DFT results

Crystal	Space group	Case	Method	Vacuum work function [eV]
Zr3RhPd2Al3	P-62m, hexagonal	(0001) facet, Zr3Rh termination above Pd2Al3	r²SCAN	3.62
Ti2Pt2AlSb	I-42d	(112) surface, ending in 2 Ti over Pt	r²SCAN	3.58